DFT results

With GGA-PBEsol, we obtain for a N-on-O substitution (site 2 of 3) in orthorhombic Hf2SrBaO6 [No. 65] (dopant: N, 16.7%) a net spin moment of the cell of 1 μB and a largest spin moment on one atom of 0.474 μB. With r²SCAN, we obtain for a Nb-on-Hf substitution in tetragonal Hf2ZrBa3O9 [No. 123] (1 of 4 replaced) (remark: doubtful: the moment doesn't fit the electron count, so bands are partly filled on this k-mesh) a net spin moment of the cell of 0.865 μB and a largest spin moment on one atom of 0.315 μB. Calculations on a neutral In vacancy in hexagonal AlGaIn2O6 [No. 187] (30-atom simulation cell) with GGA-PBEsol yield a net spin moment of the cell of 3 μB and a largest spin moment on one atom of 0.297 μB. With HSE, we obtain for a F-on-O substitution (next to 1 Hf and 1 Zr) in tetragonal ZrHfBa2O6 [No. 123] (dopant: F, 16.7%) (remark: doubtful) a net spin moment of the cell of 0.111 μB and a largest spin moment on one atom of 0.055 μB. With HSE, we obtain for Bi substituting for Ge in GeSi2 [P-3m1] (under +1% of biaxial strain in the (0001) plane ({111} on the underlying cubic axes), 1 in 8) (remark: doubtful) a net spin moment of the cell of 0.500 μB and a largest spin moment on one atom of 0.007 μB. Calculations on a Mo-on-Nb substitution (site 1 of 2) in orthorhombic NbTaO5 [No. 25] (1 of 4 replaced) with GGA-PBE (remark: doubtful) yield a net spin moment of the cell of 0.332 μB and a largest spin moment on one atom of 0.189 μB. Calculations on C substituting for N (next to 4 Al) in InAlN2 [P3m1] (25% C) with GGA-PBEsol (remark: doubtful) yield a net spin moment of the cell of 0.277 μB and a largest spin moment on one atom of 0.080 μB. With MS2, we obtain for a neutral H interstitial defect in hexagonal graphite (carbon) (36-atom simulation cell) a net spin moment of the cell of 0.985 μB and a largest spin moment on one atom of 0.124 μB. With PW91+U, we obtain for a Ti-on-Al substitution in trigonal AlInYN3 [No. 156] (1 of 9 replaced) (remark: doubtful) a net spin moment of the cell of 0.491 μB and a largest spin moment on one atom of 0.291 μB. With GGA-PBEsol, we obtain for a neutral P interstitial in hexagonal SnNaP [No. 186] (24-atom simulation cell) (remark: doubtful: the moment doesn't fit the electron count, so bands are partly filled on this k-mesh) a net spin moment of the cell of 0.655 μB and a largest spin moment on one atom of 0.103 μB. Calculations on an Al-on-Ge substitution in a sheet of Sb2Ge3O9 (1 of 6 replaced) with GGA-PBEsol yield a net spin moment of the cell of 1 μB and a largest spin moment on one atom of 0.187 μB. With r²SCAN, we obtain for Y substituting for Ba in tetragonal BaO2 [I4/mmm] (1 in 8) a net spin moment of the cell of 0.998 μB and a largest spin moment on one atom of 0.504 μB. With LAK, we obtain for a neutral Al vacancy (site 2 of 2) in monoclinic Al2GaInN4 [No. 6] (32-atom simulation cell) a net spin moment of the cell of 3 μB and a largest spin moment on one atom of 0.517 μB. With r²SCAN, we obtain for a N-on-O substitution (site 6 of 7) in monoclinic ordered W0.75Mo0.25O3 [No. 8] (dopant: N, 4.17%) a net spin moment of the cell of 1 μB. With RPBE, we obtain for a neutral Si vacancy in monoclinic Ge2SiN4 [No. 9] (28-atom simulation cell) a net spin moment of the cell of 4.001 μB and a largest spin moment on one atom of 0.496 μB. Calculations on a Sb-on-Te substitution (site 3 of 3) in trigonal ordered MoS0.5Te1.5 [No. 156] (dopant: Sb, 8.33%) with rev-vdW-DF2 (remark: doubtful: the moment doesn't fit the electron count, so bands are partly filled on this k-mesh) yield a net spin moment of the cell of 0.588 μB and a largest spin moment on one atom of 0.065 μB. Calculations on an Al-on-Si substitution (site 1 of 2) in tetragonal ZrHfSi2O8 [No. 119] (1 of 6 replaced) with GGA-PBE (remark: doubtful: the moment doesn't fit the electron count, so bands are partly filled on this k-mesh) yield a net spin moment of the cell of 0.762 μB and a largest spin moment on one atom of 0.080 μB. Calculations on an As-on-Se substitution (site 1 of 4) in trigonal ordered Cd0.75Zn0.25Se [No. 156] (dopant: As, 25%) with r²SCAN (remark: doubtful) yield a net spin moment of the cell of 0.180 μB and a largest spin moment on one atom of 0.079 μB. With vdW-DF-C09, we obtain for a Ga-on-Mn substitution in wolframite-type manganese(II) molybdate [No. 13] (1 of 4 replaced) (remark: not the ground state) a net spin moment of the cell of 14 μB and a largest spin moment on one atom of 4.069 μB. Calculations on a neutral Se vacancy in GeSc2SeTe3 [Imm2] (35-atom cell) with AM05 (remark: doubtful: the moment doesn't fit the electron count, so bands are partly filled on this k-mesh) yield a net spin moment of the cell of 0.578 μB and a largest spin moment on one atom of 0.110 μB. With GGA-PBE, we obtain for neutral antisite Mn on the Ni sublattice in trigonal NiMn2O3 [No. 164] (48-atom simulation cell) a net spin moment of the cell of 3 μB and a largest spin moment on one atom of 4.009 μB. With GGA-PBE, we obtain for a neutral Si vacancy (site 1 of 2) in tetragonal ordered Ge0.5Si2.5N4 [No. 82] (28-atom simulation cell) a net spin moment of the cell of 4 μB and a largest spin moment on one atom of 0.480 μB. With r²SCAN, we obtain for a neutral H interstitial defect in rocksalt thallous bromide [No. 225] (32-atom simulation cell) a net spin moment of the cell of 1 μB and a largest spin moment on one atom of 0.746 μB. With GGA-PBEsol, we obtain for P substituting for S in MgCo2S4 [Fd-3m] (1 in 16) (remark: doubtful: the moment doesn't fit the electron count, so bands are partly filled on this k-mesh) a net spin moment of the cell of 0.548 μB and a largest spin moment on one atom of 0.097 μB. With r²SCAN, we obtain for a N-on-O substitution (site 2 of 4) in tetragonal ordered Hf0.25Zr0.75O2 [No. 115] (dopant: N, 12.5%) a net spin moment of the cell of 1 μB and a largest spin moment on one atom of 0.561 μB. Calculations on a neutral Cd vacancy (site 2 of 2) in MgCd2Zn3O6 [P3m1] (36-atom cell) with GGA-PBE (remark: doubtful: the moment doesn't fit the electron count, so bands are partly filled on this k-mesh) yield a net spin moment of the cell of 1.751 μB and a largest spin moment on one atom of 0.383 μB. With GGA-PBE, we obtain for a neutral Zr vacancy in reidite (zirconium orthosilicate) [No. 88] (24-atom simulation cell) a net spin moment of the cell of 4 μB and a largest spin moment on one atom of 0.345 μB. With LAK, we obtain for a neutral As vacancy (site 1 of 4) in rhombohedral ordered AlP0.2As0.8 [No. 160] (40-atom simulation cell) (remark: doubtful) a net spin moment of the cell of 1 μB. Calculations on a neutral C vacancy in rhombohedral Al2CTe [No. 160] (28-atom simulation cell) with PBE+D3(BJ) (remark: doubtful: the moment doesn't fit the electron count, so bands are partly filled on this k-mesh) yield a net spin moment of the cell of 1.532 μB and a largest spin moment on one atom of 0.056 μB. Calculations on a neutral Zr vacancy in cubic trizirconium tetranitride [No. 220] (28-atom simulation cell) with r²SCAN yield a net spin moment of the cell of 4 μB. Calculations on S substituting for Se (next to 3 Bi) in MnBi2Se2Te2 [P1] (1 in 8) with B3LYP yield a net spin moment of the cell of 0.000 μB and a largest spin moment on one atom of 4.385 μB. With GGA-PBEsol, we obtain for a Bi-on-Ni substitution in orthorhombic NiMnF4 [No. 65] (1 of 4 replaced) a net spin moment of the cell of 15 μB and a largest spin moment on one atom of 4.096 μB.